formula; case; method; remark; r(Rh-F) at the TS, bond formed [Å]; Rh-F distance at the transition state, a bond that the reaction breaks, shorter of two [Å]; Rh-F distance at the transition state, a bond that the reaction breaks, longer of two [Å]; lower bound on the barrier's imaginary frequency along the reaction coordinate at the transition state [cm⁻¹]
Rh(111) with 1.0 F per nm² on its terrace; etch step *RhF3 + *F → RhF4(g) (the Rh is an adatom, and takes F from the terrace), 0.99 nm² cell; r²SCAN+rVV10; r2SCAN+rVV10's magnetism here may be an artefact; 2.60; 2.79; 4.89; 158